Simulation summary

Calculations on the (100) surface of SnGeTe2 [No. 62] (terminated by a half-occupied layer of Te over Ge, Sn, a half-occupied layer of Te, 2 Te, Sn, Ge, Ge, Sn, 2 Te and 2 Te, from the bulk band edges) with r²SCAN+rVV10 yield an electron affinity of 4.5 eV.